Simulation summary

Co₂WSi₃ (P4̄m2) by r2SCAN → lattice constant a 3.846 Å, lattice constant c 5.432 Å